Calculated properties

Compound & Space group & System & Method & Remark & Result \\
\hline
Sc3SiSe2 & C2/c, No. 15 & - & TM & doubtful: it includes the strain energy of another functional's geometry & ΔHf -1.44 eV atom⁻¹ \\
Li3ClI2 & Imm2, No. 44 & (100) surface, 6.4 Å film & HSE12s & - & electron affinity 1.70 eV \\
Ga3PdSr2 & P-6m2, No. 187 & neutral Ga-on-Pd antisite, 24-atom cell, from the pure elements & DFT-PBEsol & - & ΔEf 0.41 eV \\
Zr5Ge3 & P63/mcm & Ta substituting for Zr (15-fold site), 1 in 20 & DFT-r2SCAN & - & DOS within ~0.4 eV of EF 0.528 states/eV per atom \\
BiSn2Ga2 & P4/mbm, No. 127 & - & r²SCAN+SOC & - & DOS within ~0.2 eV of EF 0.410 states/eV per atom \\
Mg5Zn & P-6m2 & (11-20) surface, 9.4 Å film & r²SCAN+D3(BJ) & doubtful: it includes the strain energy of another functional's geometry & surface energy σ 0.92 J/m² \\
Mg5SSe4 & Imm2 & - & SCAN & - & calculated band-gap energy 3.29 eV \\
NbTaSr2O6 & P4/mmm, No. 123 & - & DFT-PBEsol & - & DOS within ~0.4 eV of EF 0.227 states/eV per atom \\
Ni7Nb2 & C2/m, No. 12 & - & MACE-MPA-0 (machine-learned potential) & - & VRH shear modulus G 87.82 GPa; aggregate Young's modulus Y (VRH) 233.5 GPa; Poisson's ratio (Voigt–Reuss–Hill average) 0.329 \\
Sb6S4Se2Te3 & Cm, No. 8 & nanosheet, 2 layers & rVV10 & - & cleavage energy Ecl 0.40 J/m² \\
Al3PdSr & - & (100) slab, about 13 Å thick, with Ga for the outermost Al & HISS & doubtful & DOS within ~0.2 eV of EF 0.375 states/eV per atom \\
NbKO3 & Pm, No. 6 & - & DFT-HSE06 & - & calculated width of the largest electronic gap close to EF 2.914 eV; calculated HOMO-LUMO gap 2.914 eV \\
La2Pd6In & P-3m1 & (10-11) surface, 3.9 Å film & DFT-r2SCAN & - & mean nearest-neighbour distance 2.738 Å; vertical distance between the film's topmost and bottommost nuclei 2.973 Å; smallest interatomic separation 2.692 Å \\
Y2CS & P63/mmc, No. 194 & (11-20) surface, 3.7 Å film & DFT-PBEsol & - & electron affinity 2.12 eV \\
SrI2 & R-3m, No. 166 & nanosheet, 3 layers & r²SCAN+D3(BJ) & - & electron affinity 2.61 eV \\
Au3Ag2CuIn2 & Cm & (010) surface, 7.5 Å film & DFT-HSE06 & - & calculated band-gap energy 0.00 eV \\